{"compound": "amorphous indium gallium zinc oxide with an atomic ratio of In:Ga:Zn = 2:1:1", "system": "In atom (bonded to 5 O; to 4 O without the defect; 3.37 Å from the defect) at an O vacancy (charge +2; the missing O was bonded to 3 In and 1 Zn; nearest metals In at 2.4 Å, Zn at 2.5 Å, In at 2.6 Å, In at 2.6 Å and In at 3.4 Å)", "method": "LAK on r²SCAN geometries", "remark": "such values missed their lab check, which had only other elements; a learned potential made the glass; the sign means little, as η is near 1", "quadrupole coupling C_Q of ¹¹⁵In [MHz]": -309}
{"compound": "amorphous indium gallium zinc oxide with an atomic ratio of In:Ga:Zn = 1:1:2", "system": "In atom (neighbours O at 2.05, 2.07, 2.17, 2.27 and 2.42 Å; nearest metal Zn at 3.10 Å; 3.54 Å from the defect) at an O vacancy (charge +2; the missing O was bonded to 1 In, 1 Ga and 2 Zn; nearest metals Zn at 1.8 Å, In at 2.3 Å, Zn at 2.5 Å, Zn at 3.0 Å and Ga at 3.1 Å)", "method": "DFT (r2SCAN)", "remark": "such values missed their lab check, which had only other elements; a learned potential made the glass; includes a lasting rearrangement of the glass; the sign means little, as η is near 1", "quadrupole coupling C_Q of ¹¹⁵In [MHz]": -380, "field-gradient asymmetry η": 0.93}
{"compound": "amorphous In-Ga oxide (In:Ga = 3:1)", "system": "In atom (bonded to 6 O at 2.02 to 2.36 Å), defect-free, quenched sample 1", "method": "DFT (r2SCAN)", "remark": "such values missed their lab check, which had only other elements; a learned potential made the glass; the sign means little, as η is near 1", "quadrupole coupling C_Q of ¹¹⁵In [MHz]": 248, "field-gradient asymmetry η": 0.92}
{"compound": "amorphous indium gallium zinc oxide with an atomic ratio of In:Ga:Zn = 4:2:3", "system": "In atom (bonded to 5 O; 3.95 Å from the defect) at interstitial H (charge -1; as H on metal; nearest metals In at 1.7 Å, In at 2.4 Å, In at 3.1 Å, Zn at 3.3 Å and Zn at 3.6 Å)", "method": "HSE06 on r²SCAN geometries", "remark": "such values missed their lab check, which had only other elements; a learned potential made the glass; usually not the lowest form at this charge", "quadrupole coupling C_Q of ¹¹⁵In [MHz]": 189}
{"compound": "amorphous indium gallium zinc oxide with an atomic ratio of In:Ga:Zn = 1:2:1", "system": "In atom (bonded to 6 O; 3.76 Å from the defect) at an O vacancy holding one H (charge +1; as H on metal; the missing O was bonded to 3 Ga; nearest metals Ga at 1.9 Å, Ga at 2.3 Å, Ga at 2.3 Å, Zn at 2.5 Å and Ga at 3.4 Å)", "method": "LAK on r²SCAN geometries", "remark": "such values missed their lab check, which had only other elements; a learned potential made the glass", "quadrupole coupling C_Q of ¹¹⁵In [MHz]": 199}
{"compound": "amorphous indium gallium zinc oxide with an atomic ratio of In:Ga:Zn = 10:1:1", "system": "In atom (bonded to 5 O; 3.42 Å from the defect) at an O vacancy holding one H (charge +1; as H on metal; the missing O was bonded to 4 In; nearest metals In at 2.2 Å, In at 2.2 Å, In at 2.5 Å, In at 3.1 Å and Zn at 3.4 Å)", "method": "HSE06 on r²SCAN geometries", "remark": "such values missed their lab check, which had only other elements; a learned potential made the glass", "quadrupole coupling C_Q of ¹¹⁵In [MHz]": 417}
{"compound": "amorphous In2O3", "system": "In atom (bonded to 6 O at 2.10 to 2.31 Å), defect-free, quenched sample 4", "method": "HSE06 on r²SCAN geometries", "remark": "such values missed their lab check, which had only other elements; a learned potential made the glass", "quadrupole coupling C_Q of ¹¹⁵In [MHz]": 174}
{"compound": "amorphous indium zinc oxide with an atomic In:Zn ratio of 1:3", "system": "In atom (bonded to 5 O at 2.10 to 2.26 Å), defect-free, quenched sample 1", "method": "DFT (r2SCAN)", "remark": "such values missed their lab check, which had only other elements; a learned potential made the glass", "quadrupole coupling C_Q of ¹¹⁵In [MHz]": 246, "field-gradient asymmetry η": 0.23}
{"compound": "reduced-density amorphous InGaZnO4 (ρ = 4.75 g cm⁻³)", "system": "In atom (bonded to 5 O at 2.04 to 2.21 Å), defect-free, quenched sample 1", "method": "HSE06 on r²SCAN geometries", "remark": "such values missed their lab check, which had only other elements; a learned potential made the glass", "quadrupole coupling C_Q of ¹¹⁵In [MHz]": 295}
{"compound": "amorphous In-Ga-Zn oxide (In:Ga:Zn = 2:1:2)", "system": "In atom (bonded to 5 O; 2.81 Å from the defect) at an O vacancy holding two H (charge 0; as two H on metals; the missing O was bonded to 1 In, 1 Ga and 2 Zn; nearest metals Zn at 2.0 Å, Zn at 2.0 Å, Ga at 2.5 Å, In at 2.8 Å and Zn at 3.1 Å)", "method": "LAK on r²SCAN geometries", "remark": "such values missed their lab check, which had only other elements; a learned potential made the glass; includes a lasting rearrangement of the glass; the sign means little, as η is near 1", "quadrupole coupling C_Q of ¹¹⁵In [MHz]": 195}
{"compound": "amorphous indium gallium zinc oxide with an atomic ratio of In:Ga:Zn = 2:2:1", "system": "In atom (bonded to 6 O at 2.13 to 2.51 Å), defect-free, quenched sample 8", "method": "r²SCAN with semicore states", "remark": "such values missed their lab check, which had only other elements; a learned potential made the glass", "quadrupole coupling C_Q of ¹¹⁵In [MHz]": -154}
{"compound": "amorphous indium gallium zinc oxide with an atomic ratio of In:Ga:Zn = 2:3:1", "system": "In atom (bonded to 6 O at 2.12 to 2.22 Å), defect-free, quenched sample 2", "method": "DFT (r2SCAN)", "remark": "such values missed their lab check, which had only other elements; a learned potential made the glass", "quadrupole coupling C_Q of ¹¹⁵In [MHz]": 120, "field-gradient asymmetry η": 0.20}
{"compound": "amorphous indium gallium oxide with an atomic In:Ga ratio of 1:1", "system": "In atom (neighbours O at 2.09, 2.14, 2.14, 2.19 and 2.28 Å; nearest metal In at 3.03 Å; 3.03 Å from the defect) at interstitial H (charge +1; as a hydroxyl; nearest metals In at 2.6 Å, In at 2.7 Å, In at 2.7 Å, In at 3.0 Å and Ga at 3.0 Å)", "method": "DFT (r2SCAN)", "remark": "such values missed their lab check, which had only other elements; a learned potential made the glass; includes a lasting rearrangement of the glass", "quadrupole coupling C_Q of ¹¹⁵In [MHz]": 258, "field-gradient asymmetry η": 0.58}
{"compound": "amorphous indium gallium zinc oxide with an atomic ratio of In:Ga:Zn = 3:1:2", "system": "In atom (bonded to 6 O at 2.14 to 2.37 Å), defect-free, quenched sample 5", "method": "LAK on r²SCAN geometries", "remark": "such values missed their lab check, which had only other elements; a learned potential made the glass; the sign means little, as η is near 1", "quadrupole coupling C_Q of ¹¹⁵In [MHz]": -182}
{"compound": "amorphous In-Zn oxide (In:Zn = 1:2)", "system": "In atom (bonded to 6 O; 3.63 Å from the defect) at an O vacancy holding two H (charge +2; as one H on metal and a hydroxyl; the missing O was bonded to 2 In and 2 Zn; nearest metals Zn at 1.9 Å, In at 2.0 Å, In at 2.3 Å, Zn at 3.0 Å and Zn at 3.5 Å)", "method": "LAK on r²SCAN geometries", "remark": "such values missed their lab check, which had only other elements; a learned potential made the glass", "quadrupole coupling C_Q of ¹¹⁵In [MHz]": -169}
{"compound": "amorphous indium gallium zinc oxide with an atomic ratio of In:Ga:Zn = 1:3:2", "system": "In atom (bonded to 6 O; 2.79 Å from the defect) at interstitial H (charge +1; as a hydroxyl; nearest metals Zn at 2.4 Å, In at 2.5 Å, In at 2.8 Å, Ga at 2.9 Å and Zn at 2.9 Å)", "method": "HSE06 on r²SCAN geometries", "remark": "such values missed their lab check, which had only other elements; a learned potential made the glass", "quadrupole coupling C_Q of ¹¹⁵In [MHz]": -93}